Mg7Au2In (space group I4/mmm), (102) surface / r2SCAN+rVV10 / E_surf: 0.97 J/m²